Calculated properties

crystal, symmetry, method, volume [Å³/atom]
FeNiHf2O6, R3, DFT (PBEsol), 11.2
ZrHf2STe3Se2, Cm, rev-vdW-DF2, 27.3
Pb2Sn2SiGe5, C2, MACE-MPA-0 (machine-learned potential), 28.4
Zn4Se2STe, Pmm2, PET-MAD-S 1.6 (machine-learned potential), 23.2